DFT results

According to r2SCAN, an O atom (bonded to 3 Ga; 3.32 Å from the defect) at an O vacancy (charge 0; the missing O was bonded to 1 In, 1 Ga and 2 Zn; nearest metals In at 1.7 Å, Zn at 1.9 Å, Zn at 2.1 Å, Ga at 2.6 Å and In at 3.3 Å) in InGaZnO$_4$ in the amorphous phase (remark: such values missed their lab check; a learned potential made the glass) has an electric quadrupole coupling constant C_Q of the O-17 nucleus of 4.98 MHz and an EFG tensor asymmetry of 0.73.
At the rev-vdW-DF2//r2SCAN+rVV10 level, the etch step (*O)3SiF + H2O(g) + H2O(g) → (*O)2SiF(OH) + *OH + H2O(g) (H2O breaking the Si-O back bond, with a second H2O as the proton's relay) on OH-terminated SiO$_2$(101) (α-cristobalite, single silanols, 4.9 OH nm⁻²) (cell area 1.63 nm²) (remark: r2SCAN+rVV10 missed its lab check on barriers; a better way to the gas may need less) shows an overall E$_a$ (max. rise from any state to a later one, incl. desorption) of 1.51 eV.
At the r2SCAN level, nitrogen substituting for oxygen in amorphous indium zinc oxide with In:Zn = 1:1 (parent site O, CN = 4: Zn 1.93 Å, In 2.11 Å, In 2.13 Å, In 2.62 Å, Fermi level: CBM, references: ½N$_2$, ½O$_2$) (remark: a learned potential made the glass; not checked against measurements, and a related check on crystals missed; one site in one model) shows an energy of formation for charge state +1 of 5.16 eV and an energy of formation for charge state -1 of 4.29 eV.
At the harmonic transition-state theory on optB88-vdW//rev-vdW-DF2 level, the reaction TiBr$_4$* + Al* → TiBr$_3$* + AlBr* on Al-terminated Al$_3$Ti(110) (remark: the same calculation in rev-vdW-DF2 missed its lab check on barriers; the program warned about an electronic state) shows a log10 of the site-normalized forward rate constant in s⁻¹ at unit coverages, 200 °C of 7.5, a log10 of the site-normalized forward rate constant in s⁻¹ at unit coverages, 300 °C of 8.5, a log10 of the site-normalized forward rate constant in s⁻¹ at unit coverages, 400 °C of 9.2 and a log10(k$_{rev}$/s⁻¹) at 300 °C, per site at unit coverages of 7.3.
According to HSE06 ΔSCF on r2SCAN+rVV10 geometries, a surface Hf atom (bonded to 6 O and F; 3.5 Å below the surface's top heavy atom; one of 2 alike) of amorphous HfO2 with 6.7 F per nm² (remark: its lab check passed, but had no case like this; one small patch, and a learned potential made the glass; the surface is metastable, as it has a lower form; its calibration, in a metal, may not carry over; less sure for a transition metal in a compound) has a Hf 4f7/2 BE (vs. E$_{vac}$, one-point calibration to experiment) of 22.35 eV.
According to r2SCAN with HSE06 band edges, a Mo interstitial defect (Mo$_{\mathrm{i}}$) in FeSi-type ruthenium monosilicide in P2$_1$3, no. 198 (dopant-favourable growth limit, μ_Mo − μ_Mo(elemental) = -0.06 eV) (remark: an unsure finite-size correction; a lower state may be missing; not checked against measurements) has a defect formation energy at the valence band maximum (q = +3) of 5.86 eV, a defect formation energy at the valence band maximum (q = +2) of 6.10 eV and a defect formation enthalpy with the Fermi energy at midgap of 6.84 eV.
At the r2SCAN+rVV10 level, the reaction Al-N + H2 → Al-H + H-N of one molecule with one Al-N bond in AlN glass (one site selected for a low-lying product, d(Al–N) = 1.79 Å, ∠Al–N–Al = 107° and 136° involving this bond, attacked Al with 4 N neighbors, leaving N with 3 Al) (remark: barely checked against measurements; a learned potential made the glass; probably about 0.2 eV too low, to judge by coupled cluster on molecules; the search is unsure in glasses with a metal; the attacked bond doesn't fully break) shows a saddle-point energy (isolated molecule + pristine glass taken as zero) of 1.69 eV and a reaction barrier measured from the molecule's most stable state beside the bond of 0.46 eV.
According to rev-vdW-DF2, gaseous Ga(dmae)2Cl (from the crystal with space group Pna21, 4 formula units per primitive cell, an ordered model of a disordered crystal) has a dipole moment of 2.59 D, a lowest harmonic wavenumber of 46 cm⁻¹, a Ga-Cl bond length (avg.) of 2.238 Å, a Ga-O bond length (avg.) of 1.865 Å and a Ga-N bond length (avg.) of 2.183 Å.
According to optB88-vdW//r2SCAN+rVV10, (cyclopentadienyl)tris(dimethylamido)hafnium adsorbed on a full inhibitor layer of acetylacetone (enol) (bound by Hacac → C5H7O2* + ½ H2; 2.5 per nm²), less one molecule per cell, on bare (0001) face of ruthenium (surface cell area 1.57 nm²) (remark: not checked against measurements) has a non-dissociative adsorption energy (negative if bound) of -1.25 eV.
At the rev-vdW-DF2 level, the ring species cyclo[C(CH$_3$)(SiCl$_3$)CHCHCHCH] adsorbed on Si-terminated PtSi(011), axes ordered b < a < c shows a nearest surface Si distance from adsorbate C of 1.94 Å, a maximum C-C bond length within the adsorbate of 1.58 Å, a C–Si bond length in the adsorbate of 1.92 Å and a Si–Cl bond length in the adsorbate of 2.06 Å.
At the transition-state theory on r2SCAN+rVV10 level, the reaction WCl5 → WCl5* (between the inhibitors) at a full inhibitor layer of bis(dimethylamino)dimethylsilane (bound by SiMe2(NMe2)2 → SiC4H12N* + C2H6N*; 1.3 per nm²) on bare (110) face of tungsten (lateral cell area 1.48 nm², under 10 Pa of gas) (remark: not checked against measurements; from a constrained structure, not a true saddle; the adsorbed precursor is ionized, so this holds only at about one per cell; the top may be a constrained point on the way into the layer; with estimated vibrations) shows a log10 of the first-order pre-exponential factor for reaction of the adsorbed species in s⁻¹ at 400 °C of 13.0 and a common logarithm of the forward reaction rate coefficient (per second, from the adsorbed state) at 400 °C of 12.3.
According to r2SCAN on r2SCAN+rVV10 geometries, a Cl atom (bonded to Si) of intact adsorbed Si(nPr)Cl3 on adsorbate-free Mo (110) facet (adsorbed at a surface density of 0.89 × 10¹⁴ per cm²) (remark: at best metastable, as a reacted form is lower; the hole is probably overscreened in this small cell; a charge-transfer final state, so the main line may lie higher) has a Bader charge on Cl in the core-hole state, including the charge of the hole of -0.10 e and a Bader electrons gained by the adsorbate upon core-hole creation (overestimates the charge transfer) of 0.67.